Computed values

Task: estimate the HSE06 ΔSCF on r2SCAN+rVV10 geometries result for a C atom (in C4H10AlO; bonded to 3 H and Al) of the adsorbed product of the step AlMe2(OiPr) → AlMe(OiPr)* + Me* on bare (0001) face of beta-Si$_{3}$N$_{4}$ (surface coverage 0.67 nm⁻²) (remark: not checked against measurements; the surface is metastable, as it has a lower form; the product may have lower forms).
Answer: C 1s BE shift from the gas-phase DMAI value for C with bonds to 3 H and Al -0.71 eV

Task: estimate the r2SCAN ΔSCF on r2SCAN+rVV10 geometries result for a C atom (bonded to H, 2 C and Mg, and to Mo of the surface; one of 2 alike) of intact adsorbed MgCp2 on bare Mo(110) (coverage 0.89 per nm²) (remark: not checked against measurements; partly dissociated, with a bond stretched by over 18%).
Answer: core-level C 1s binding-energy shift (relative to C bonded to H, 2 C and Mg in gaseous MgCp2, after adding the adsorbate-free surface's work function) -1.07 eV, initial-state part of the C 1s shift (relative to C bonded to H, 2 C and Mg in gaseous MgCp2, after adding the adsorbate-free surface's work function) 1.72 eV and final-state (screening) part of the C 1s shift (relative to C bonded to H, 2 C and Mg in gaseous MgCp2, after adding the adsorbate-free surface's work function) -2.79 eV

Q: What does HSE06 ΔSCF on r2SCAN+rVV10 geometries give for a C atom (in a molecule with no bond to the surface; bonded to N and 3 C; one of 2 alike) of intact adsorbed Mo(NtBu)2(NMe2)2 on (101) surface of α-cristobalite SiO$_{2}$ with a single-silanol density of 4.9 nm⁻² (surface coverage 0.61 nm⁻²) (remark: not checked against measurements)?
A: The core-level C 1s binding-energy shift (relative to C bonded to N and 3 C in gaseous Mo(NtBu)2(NMe2)2) is 0.54 eV.

Q: What does HSE06 ΔSCF give for a C atom (bonded to 1 H at 1.11 Å and 3 Si at 1.94 to 1.98 Å; bonded to the added H; 3.8 Å into the 4H-SiC from the interface) at interstitial H (charge +1; 4.8 Å into the 4H-SiC from the interface) in a stack of nitrided SiO$_{2}$ film on a 4H-SiC(11$\bar{2}$0) substrate (remark: atoms' shifts narrowly missed their lab check; one small model of the interface)?
A: The C 1s chemical shift relative to the same atom in the absence of the defect is 1.66 eV.

Q: What does PBEsol ΔSCF on r2SCAN+rVV10 geometries give for a C atom (bonded to 3 H and C; one of 6 alike) of intact adsorbed SiH2(NHtBu)2 on clean (0001) surface of ruthenium (surface coverage 0.63 nm⁻²) (remark: not checked against measurements; at best metastable, as a reacted form is lower)?
A: The core-level C 1s binding-energy shift (relative to C bonded to 3 H and C in gaseous SiH2(NHtBu)2, after adding the adsorbate-free surface's work function) is -0.37 eV.

Task: estimate the r2SCAN ΔSCF on r2SCAN+rVV10 geometries result for a C atom (in CH3In; bonded to 3 H and In) of reacted InMe3 (split into CH3In (on C and Si), CH3 (on Si) and CH3 (on C)) on bare 4H-SiC(11$\bar{2}$0) (surface coverage 0.93 nm⁻²) (remark: not checked against measurements; other products may be lower).
Answer: C 1s binding energy shift with respect to C bound to 3 H and one In in gaseous trimethylindium -0.52 eV, initial-state contribution to the C 1s core-level binding-energy shift relative to C bonded to 3 H and In in gaseous InMe3 1.04 eV and final-state (screening) part of the C 1s shift relative to C bonded to 3 H and In in gaseous InMe3 -1.56 eV

Q: What does PBEsol ΔSCF on r2SCAN+rVV10 geometries give for a C atom (bonded to 3 H and N; one of 2 alike) of intact adsorbed SiMe3(NMe2) on bare monoclinic HfO2(001) (coverage 0.95 per nm²) (remark: not checked against measurements; the surface is metastable, as it has a lower form; a bond of the surface opens)?
A: The ΔBE(C 1s) vs. C bonded to 3 H and 1 N in Me3SiNMe2(g) is 0.20 eV.

Task: estimate the r2SCAN ΔSCF on r2SCAN+rVV10 geometries result for a C atom (bonded to 3 H and C; one of 3 alike) of intact adsorbed tBuCOOH on amorphous Al$_{2}$O$_{3}$ surface with OH at an areal density of 7.2 nm⁻² (surface coverage 0.90 nm⁻²) (remark: not checked against measurements; one small patch, and a learned potential made the glass; the surface is metastable, as it has a lower form).
Answer: core-level C 1s binding-energy shift (relative to C bonded to 3 H and C in gaseous tBuCOOH, a mean over 3 such atoms) -0.19 eV, initial-state part of the C 1s shift (relative to C bonded to 3 H and C in gaseous tBuCOOH, a mean over 3 such atoms) 0.54 eV and final-state (screening) part of the C 1s shift (relative to C bonded to 3 H and C in gaseous tBuCOOH, a mean over 3 such atoms) -0.73 eV